Computed values

beta-GaS (space group P63/mmc), N on S's site by r2SCAN+rVV10 with HSE06 band edges -> emission width at 300 K (electron capture at charge 0) 0.28 eV